Simulation summary

crystal	case	method	remark	result
H transfer from H<sub>2</sub>O<sub>2</sub>* to Me-amd* to form HMe-amd* and OOH* on Cu(111)	HMe-amd: N,N'-dimethylacetamidine, Me-amd: N,N'-dimethylacetamidinate	optB88-vdW//rev-vdW-DF2	not checked against measurements	reaction energy with each species adsorbed separately -0.15 eV
organosilicate glass (SiCOH) with CH2 as a quarter of its bridges (modelled as Si32C16O48H32)	reaction Si-C + H2 → Si-H + H-C of one molecule with one Si-C bond, at one 1.87 Å bond picked for a low product, with the attacked Si bonded to 2 O and 2 C, and the leaving C to 2 H and 2 Si at angles of 107°, 111° and 116° to the bond	rev-vdW-DF2 on r²SCAN+rVV10 geometries	the same calculation in r2SCAN+rVV10 missed its lab check on reaction energies; the glass is a bond-switching model	reaction energy ΔE referenced to the isolated molecule and the bare glass, negative if favorable -0.11 eV
amorphous SiO2 with 4.1 OH per nm²	reaction O-H* + Hf(OtBu)4 → O-Hf(OtBu)3* + tBuOH (Hf(OtBu)4 = tetrakis(tert-butoxo)hafnium) at a full inhibitor layer of acetic acid (bound by AcOH + OH* → C2H3O2* + H2O; 3.4 per nm²), less one molecule per cell,, 1.45 nm² cell	rev-vdW-DF2//r²SCAN+rVV10	not checked against measurements; one patch of a glass that a learned potential made; the separated products may be too high; the slab has a lower form	net reaction energy with reactants and products at infinite separation -0.66 eV
amorphous HfO2 with 6.7 OH per nm²	reaction RuCp2 → Ru(C5H5)* + C5H5* (RuCp2 = bis(cyclopentadienyl)ruthenium), 1.19 nm² cell	HSE06-D3(BJ)//r²SCAN+rVV10	not checked against measurements; one patch of a glass that a learned potential made	reaction energy to the adsorbed products, relative to the separated reactants 0.77 eV
splitting of surface-bound BH into adsorbed boron and hydrogen atoms on Ru(10-11)	-	RPBE//rev-vdW-DF2	not checked against measurements	reaction energy with each species adsorbed separately -0.37 eV
W(110) surface reaction step Al(CH<sub>3</sub>)<sub>3</sub>Cl(s) + WCl<sub>4</sub>(s) → Al(CH<sub>3</sub>)<sub>2</sub>Cl(s) + W(CH<sub>3</sub>)Cl<sub>4</sub>(s), with (s) denoting an adsorbed surface species	-	rev-vdW-DF2	this method puts whole depositions too far uphill; a bond is so stretched that an adsorbate may be little more than its pieces	reaction energy with each species adsorbed separately 0.34 eV
otherwise uncovered (2×1) Si(001) with SB steps in the rebonded configuration	reaction SiH2Cl* → SiHCl* + H* (decomposition of an adsorbed fragment; the group's H moves to a surface Si atom that is two bonds from its site, and its Si atom bonds to a surface Si atom that is bonded to its site) at two neighbouring rebonded atoms at a step's foot (Si-SiH2Cl and Si-Cl), 4.73 nm² supercell	r²SCAN+rVV10	not checked against measurements; a bare dimer is flat rather than buckled in some state; the steps were kept buckled, though a level form with spins is lower in some methods	reaction energy, E(products) − E(reactants) -0.68 eV; reaction energy into the product at the optimal site identified -1.15 eV
SiHCl(ads) → SiCl(ads) + H(ads) on CoSi(100) with mixed Co/Si termination	-	rev-vdW-DF2	not checked against measurements	reaction energy with each species adsorbed separately 0.07 eV